Computed values

* amorphous In-Ga-Zn oxide (In:Ga:Zn = 1:1:4), O atom (bonded to 2 In and 2 Zn; 2.62 Å from the defect) at an O vacancy holding one H (charge -1; as H on metal; the missing O was bonded to 1 In and 2 Zn; nearest metals Zn at 1.6 Å, Zn at 1.8 Å, In at 1.8 Å, In at 2.8 Å and Zn at 2.8 Å): r2SCAN meta-GGA (remark: not checked against measurements; a learned potential made the glass; metals trap two of the electrons, and in HSE06 such forms are almost never as stable as charge +1; without the cell's charged background, about 0.2 eV higher per unit of positive charge; with the core hole its sign may differ) O 1s BE shift (initial state only) vs. mean O BE of the defect-free film 0.06 eV, initial-state oxygen 1s core-electron binding energy minus that of the same atom without the defect -0.38 eV
* wurtzite AlN (P63mc), B on Al's site next to Mg on Al's site, charge +1, Cs symmetry, local vibrational mode: the highest of 2, mainly a stretch of N-B: r2SCAN meta-GGA mode kinetic energy fraction on the defect B 0.62, normalized kinetic energy distribution (KED) weight in the mode for a neighboring N atom 1.48 Å away from the defect's B 0.30, angle between the c axis and the displacement of the defect B atom 14 deg
* alpha-quartz silicon dioxide (P3_221, #154), O self-interstitial paired with a Zr-for-Si substitution, net spin 2 μB at charge +2 and 1 μB at charge +1: r2SCAN meta-GGA (remark: it has rearranged away from the named sites; this method missed its lab check) (+/2+) double donor level above the valence band 0.14 eV, (+/2+) double donor level below the conduction band 6.47 eV
* amorphous phase of SnO2, reaction Sn-O + NH3 → Sn-NH2 + H-O of one molecule with one Sn-O bond, at one 2.07 Å bond picked as typical, with the attacked Sn bonded to 5 O, and the leaving O to 3 Sn at angles of 113° and 128° to the bond, in the product: r2SCAN+rVV10 (remark: a learned potential made the glass; other bonds change too; the attacked bond doesn't fully break) Bader effective charge of the Sn being attacked 2.59 e, leaving O Bader charge -1.34 e, Bader effective charge of the N atom originating from the molecule -1.39 e, Bader charge on the transferred H atom 0.67 e
* clean GaAs(110) surface, reaction Be (adatom) + Ga (top layer) → Be (top layer) + Ga (adatom) (incorporation of an adatom), 1.35 nm² cell: r2SCAN+rVV10 Bader charge of the Be adatom 1.38 e, net Bader charge of the top-layer Be atom 1.58 e
* Si3Ge (P-4m2) with Sb on 0.521% of the Si sites (1.9×10²⁰ cm⁻³), ordered alloy, periodic array of neutral dopants, site beside 2 Si and 2 Ge, at the undoped r2SCAN lattice, site symmetry mm2, no spin-orbit coupling: LAK on r2SCAN geometries (remark: not checked against measurements; another form is close in energy, and other methods may prefer it) energy of the conduction valley at 0.33 of the way from Γ to Z relative to the band edge in the undoped host 0.156 eV, doping-induced change in the energy of the conduction valley at 0.33 of the way along Γ→Z relative to the CBM 0.000 eV
* bare (010) surface of NiSi (space group Pnma, b < a and b < c), C atom (bonded to O and Ni, and to Ni of the surface; one of 2 alike) of intact adsorbed Ni(CO)4, coverage 0.89 per nm²: RPBE ΔSCF on r2SCAN+rVV10 geometries (remark: not checked against measurements; the thin slab distorts; the surface is metastable, as it has a lower form; partly dissociated, with a bond stretched by over 18%; at best metastable, as a reacted form is lower) C 1s BE shift (adsorbate-free surface WF added, ref. C bound to O and Ni in Ni(CO)4 gas) -3.23 eV
* tungsten carbide (WC) (P-6m2, #187), isolated 0.71 nm thick (0001) slab, 5 atomic layers, both faces W-terminated, with 6.8 F atoms/nm² adsorbed in an ordered layer on the top face, 300 K, current along [1-100]: r2SCAN meta-GGA (remark: not checked against measurements) ballistic-limit G/W 5.13 G₀/nm, Sharvin conductance per unit area 0.560 ×10¹⁵ S/m², ballistic conductance per unit area relative to bulk 2.12, CRTA conductivity divided by the bulk value at identical τ 1.47, fraction of the adsorbate-free film's ballistic conductance along the same lattice direction 1.09
* gaseous RuCpH(CO)2, name: dicarbonyl(cyclopentadienyl)hydridoruthenium: binary-encounter-Bethe (BEB) theory on G0W0 levels//ωB97X-D3(BJ) (remark: not checked against measurements) total electron-impact ionization cross section Q_ion(70 eV) 23.9 Å², total electron-impact ionization cross section Q_ion(100 eV) 23.6 Å², total electron-impact ionization cross section Q_ion(200 eV) 19.2 Å², total electron-impact ionization cross section Q_ion(500 eV) 11.5 Å², total electron-impact ionization cross section Q_ion(1000 eV) 7.06 Å²
* rearranged form of bare monoclinic HfO2(001), then modified (O replaced by 2 F: 5.7 per nm²), recoil ejection of HfF from the surface, kick along the outward normal to the group HfF as a whole, which has 3 Hf-O and 3 Hf-F bonds to the surface and whose Hf lies 1.69 Å below the highest atom, 1.06 nm² cell at 0 K: r2SCAN molecular dynamics (remark: not checked against measurements; may be off, as the trajectory didn't conserve energy well; the threshold for a recoil of one of its atoms alone could be quite different) ejection threshold energy, Hf leaving as HfF4 12.2 eV
* reaction Al(CH3O)* → Al* + CH3O* on Al-terminated D023-ZrAl3(110): RPBE//rev-vdW-DF2 (remark: the barrier may be far too high, as the top wasn't joined to the reactant; no saddle, as the path falls straight to the products) maximum energy along the proposed reaction path, relative to the adsorbed reactant 0.37 eV
* a single Pt adatom on W(211): RPBE (remark: the same calculation in r2SCAN+rVV10 missed its lab check on barriers) ΔE_hop, easy direction 0.376 eV
* reconstructed β-Si3N4(0001) surface, free of adsorbates, one impact of a neutral 5 eV Cl atom, incident along the normal, aimed at a point 0.1 Å from the highest Si atom, on a line that passes 0.10 Å from Si 0.6 Å below the top and 1.66 Å from N at the top, slab at 0 K: r2SCAN molecular dynamics (remark: one trajectory, not a mean) Cl projectile depth at deepest penetration (from the topmost host atom, positive downward) -1.08 Å, smallest projectile–N internuclear distance during the collision 2.18 Å, smallest projectile–Si internuclear distance during the collision 1.66 Å, highest single-atom silicon recoil energy in the target 2.25 eV, highest single-atom nitrogen recoil energy in the target 0.90 eV
* reaction Cu(hfac)(cod)* → Cu(CF3C(O)CC(CF3)O)(cod)* + H* on Al-terminated θ-CuAl2(001) precovered with 3.8 C2H5 per nm², 1.83 nm² cell, cod: 1,5-cyclooctadiene, hfac: hexafluoroacetylacetonate: harmonic transition-state theory on optB88-vdW//rev-vdW-DF2 (remark: the same calculation in rev-vdW-DF2 missed its lab check on clean surfaces' barriers; the layer rearranges into a higher form than its reference, and a lower one may exist; an adsorbed state may be short-lived; it may split as it lands; the surface itself rearranges; may be too fast, as any rise to the separated fragments isn't counted) log10 k_fwd (s⁻¹) at 200 °C -10.8, log10 k_fwd (s⁻¹) at 300 °C -6.6, log10 k_fwd (s⁻¹) at 400 °C -3.6
* the reaction HfH(cyclo[CCHCHCHCH])Cp(NH)Cl* → HfHCp(NH)Cl* + cyclo[CCHCHCHCH]* on Hf/N-terminated HfN(100): harmonic transition-state theory on r2SCAN+rVV10//rev-vdW-DF2 (remark: the same calculation in rev-vdW-DF2 missed its lab check on barriers; the saddle has no imaginary mode on a rigid slab) log10 k_fwd (s⁻¹) at 200 °C -6.1, log10 k_fwd (s⁻¹) at 300 °C -2.8, log10 k_fwd (s⁻¹) at 400 °C -0.5, log₁₀(k_−1/s⁻¹), reverse step, per site with θ = 1 for each reacting adsorbate, T = 300 °C 1.4
* amorphous In-Ga-O with In:Ga = 2:1, O atom (bonded to 2 In and 1 Ga; 3.29 Å from the defect) at an O vacancy (charge 0; the missing O was bonded to 4 In; nearest metals In at 1.6 Å, In at 2.2 Å, In at 2.2 Å, In at 2.6 Å and In at 3.6 Å): HSE06 on r2SCAN geometries (remark: such values missed their lab check; a learned potential made the glass) nuclear quadrupole coupling constant C_Q of ¹⁷O 5.65 MHz
* amorphous In-Zn-O with In:Zn = 2:1, In atom (bonded to 5 O at 2.06 to 2.24 Å), defect-free, quenched sample 3: r2SCAN with semicore states (remark: such values missed their lab check, which had only other elements; a learned potential made the glass; the sign means little, as η is near 1) indium-115 quadrupolar coupling C_Q -96 MHz
* amorphous HfO2 on amorphous SiO2, O vacancy with added H (charge -1; 1.5 Å into the amorphous HfO2 from the interface; nearest its centre are H at 0.0 Å, Hf at 2.0 Å and Hf at 2.1 Å) in a stack: PBEsol on HSE06 geometries (remark: atoms' shifts narrowly missed their lab check; one small model of the interface) defect-induced O 1s core-level binding-energy shift without final-state effects, for an individual atom 2.6 Å from the defect centre 0.00 eV, defect-induced O 1s core-level binding-energy shift without final-state effects, for an individual atom 2.8 Å from the defect centre -0.47 eV, defect-induced O 1s core-level binding-energy shift without final-state effects, for an individual atom 2.9 Å from the defect centre -0.01 eV, defect-induced O 1s core-level binding-energy shift without final-state effects, for an individual atom 3.0 Å from the defect centre -0.11 eV, defect-induced O 1s core-level binding-energy shift without final-state effects, for an individual atom 3.1 Å from the defect centre -0.27 eV, defect-induced O 1s core-level binding-energy shift without final-state effects, for an individual atom 3.5 Å from the defect centre -0.08 eV
* pristine (10-10) face of GaN, ordered monolayer of the thiol C10H5F17S (R-SH → RS* + H*, R = 1H,1H,2H,2H-perfluorodecyl, H* on a surface anion), 2.43 molecules per nm², 2 per cell: optB88-vdW on rev-vdW-DF2 geometries (remark: this kind of calculation missed its lab check; such changes were mostly too negative) surface-dipole contribution to the work function change on coating (vacuum-level step, no band bending) 0.21 eV
* platinum dialuminide (PtAl2) (Fm-3m, #225), Sc-for-Pt substitution, rich limits set by the pure elements or spontaneous vacancies, ignoring other compounds: r2SCAN meta-GGA (remark: not checked against measurements) Sc impurity formation energy in the Pt-rich limit, referenced to bulk Sc 4.26 eV, Sc impurity formation energy in the Al-rich limit, referenced to bulk Sc 1.36 eV
* otherwise clean AlSb(110) surface, reaction AsH3(g) + CH3* → AsH2* + CH4(g) (exchange with a surface group; the molecule's H atom bonds to the surface group's C atom, and the rest of the molecule stays on the surface) at a surface Al atom, a neighbouring Sb bears H, 1.61 nm² cell: r2SCAN+rVV10 d(H–C) at the TS (bond formed) 1.45 Å, transition-state interatomic distance of the As–H bond broken in the reaction 1.83 Å, transition-state interatomic distance of the Al–C bond broken in the reaction 2.10 Å, lower bound on the TS imaginary frequency 1127 cm-1
* Ge_2O≡Ge• dangling bond with added NH2, near the GeO2/Ge(001) interface, 0.8 Å into the Ge from interface 1: HSE06 hybrid DFT (remark: one site in one model; the site was built around H, so may be tight; a lower structure may be missing; the passivant also bonds to other atoms; its depth differs with its charge; not checked against measurements) binding energy of NH2 at the defect relative to a free NH2 radical (positive if bound), same charge 0 before and after 3.29 eV, NH2 dissociation energy to the free NH2 radical, Fermi level at the valence-band edge of germanium 3.29 eV, E_bind (gas-phase NH2 radical reference, >0 = bound), EF at midgap of Ge 3.21 eV, energy released on binding a free NH2 radical, Fermi level at the conduction band minimum of Ge 2.88 eV
* a Si dangling bond (backed by two Si and one O) near the interface of HfO2 on Si(001), 0.4 Å into the Si from interface 1, the upper (001) face of Si against HfO2, total charge -1, reaction: Si-H + H in a bond of the channel → bare Si + H2: HISS (remark: one path at one site in one model; the bonds that change differ from those named; the same calculation in HSE06 missed its lab check) forward reaction barrier 1.31 eV, backward barrier 0.66 eV, energy of reaction (final minus initial state) 0.65 eV
* Ni replacing Cu at the Σ5 [001](210) symmetrical tilt boundary of fcc Cu, one Ni atom per 0.14 nm² of boundary, pulled along its normal at 0 K with the lateral lattice held, 30-site bicrystal 3.6 Å across at its narrowest with boundaries 12 Å apart: DFT (PBEsol) (remark: not checked against measurements; the boundary hardly binds this guest, so it's unlikely to reach this coverage; too small to tell from the scatter between runs) change in ideal tensile strength relative to the clean grain boundary -3.1 %
* Al(Me-amd)Cl adsorbed on Al/Cu-terminated η2-CuAl(001) (axes b < c < a), Me-amd: N,N'-dimethylacetamidinate: rev-vdW-DF2 shortest interfacial Al–Cu bond, adsorbate Al to surface Cu 2.38 Å, shortest adsorbate-surface Al-Al bond length 2.86 Å, shortest interfacial N–Al bond, adsorbate N to surface Al 1.99 Å, shortest interfacial C–Al bond, adsorbate C to surface Al 2.08 Å, Al–N bond length in the adsorbate 1.95 Å, longest intra-adsorbate C-N bond length 1.55 Å
* Si–O bond cleavage of Si(C2H5)(CH3)2–OSiH3 by HF in aqueous solution (cluster model of a silylated oxide or low-k dielectric film), 3 further explicit waters, etchant at 1 mol/L, direct path with no adduct: B3LYP-D4/C-PCM (remark: this method missed its lab check) free-energy increase ΔG at 25 °C between the two states identified by ωB97M-V as setting the barrier 119.3 kJ mol⁻¹
* (-111) surface of monoclinic ZrO2, hydroxylated with 4.5 bridging OH per nm², reaction O-H* + Zr(NEt2)4 → O-Zr(NEt2)3* + HNEt2 (first ligand exchange), 1.33 nm² cell: r2SCAN+rVV10 (remark: not checked against measurements; includes a rearrangement after desorption) gaseous product desorption energy -0.03 eV
* hydroxylated beta-phase Ga2O3(010) carrying 5.8 on-top OH and 5.8 bridging OH per nm², etch step HF(g) → F (on 1 Ga) + H (on 1 O) (HF splitting its H-F bond, starting over Ga and O), 1.37 nm² cell: r2SCAN+rVV10 change Δp in the outward component of the cell's electric dipole moment from the starting surface to the final state with products adsorbed -0.13 e Å
* aqueous HF attack breaking the Si-O bond of Si(CH2OH)(OH)2-OSiH3 (cluster model of a low-k dielectric film or a silane monolayer), 3 further explicit waters, etchant at 1 mol/L, associative path: LC-ωPBE-D3(BJ)/SMD//B3LYP-D4 (remark: this method missed its lab check) ΔG(separated reactants → product complex) at 25 °C 17.2 kJ mol⁻¹
* surface decomposition of Si2Cl6* to SiCl2SiCl3* + Cl* on the Si termination of Mo5Si3(110): optB88-vdW//rev-vdW-DF2 (remark: the same calculation in rev-vdW-DF2 missed its lab check) activation barrier relative to the adsorbed reactant 0.30 eV, transition-state level on the energy profile, with the gas-phase reactant as zero -0.38 eV
* reaction H2* → 2 H* on Si-terminated MnP-type RhSi(011) (axes b < a < c) precovered with 8.8 Cl per nm², 1.58 nm² cell: rev-vdW-DF2 (remark: not checked against measurements) reaction energy with each species adsorbed separately -0.56 eV
* amorphous In-Ga-O with In:Ga = 1:2, O atom (bonded to 2 In and 2 Ga; 2.72 Å from the defect) at an O vacancy holding two H (charge 0; as two H on metals; the missing O was bonded to 3 Ga; nearest metals Ga at 1.9 Å, Ga at 2.3 Å, Ga at 2.4 Å, Ga at 2.9 Å and Ga at 3.0 Å): r2SCAN meta-GGA (remark: such values missed their lab check; a learned potential made the glass) nuclear quadrupole coupling constant C_Q of ¹⁷O -1.54 MHz, EFG asymmetry parameter η 0.65